First-principles data

| Compound | Space group | Functional | Result |
|---|---|---|---|
| rhombohedral Ca2O6SbY | R-3 | r²SCAN | Bader partial charge averaged over Ca sites 1.60 e; Bader partial charge averaged over Y sites 2.23 e; Bader partial charge averaged over Sb sites 3.07 e; Bader partial charge averaged over O sites -1.42 e |
| tetragonal Se4Sn5Te | I4 | r²SCAN shifted to the HSE06 gap + spin-orbit coupling | n_⊥c (λ = 589 nm) 5.18; c-axis refractive index at 589 nm 4.27 |
| Bi4V2O11 | P1 | r²SCAN+rVV10 | E_hull 100 meV per atom; cohesive energy per atom 4.86 eV atom⁻¹; mass density 6.43 g/cc; heat of formation with spin-orbit effects included -1.726 eV atom⁻¹ |
| rhombohedral Ir3La8PTe4 | R-3m | r²SCAN+rVV10 | formation energy per atom -1.43 eV atom⁻¹ |
| orthorhombic AgCu5Y6 | Cmmm | r²SCAN | bulk elastic modulus 74 GPa |
| Zn2Y (BaFe6O11Zn) | - | r²SCAN+U | formation energy per atom -1.87 eV atom⁻¹ |
| K2NiF4-type strontium orthotitanate | - | r²SCAN | size of the Ti NMR quadrupolar coupling C_Q 2.46 MHz; highest pure quadrupole resonance frequency of titanium 0.526 MHz |
| C24H28EuLiN8S4 | C2 | r²SCAN+rVV10 | 2p-projected electron count per N site in the occupied bands 3.6; centroid of the occupied N 2p PDOS (E_VBM = 0) -4.36 eV; 1s-projected electron count per H site in the occupied bands 0.6; centroid of the occupied H 1s PDOS (E_VBM = 0) -5.51 eV; 3p-projected electron count per S site in the occupied bands 4.3; centroid of the occupied S 3p PDOS (E_VBM = 0) -1.43 eV |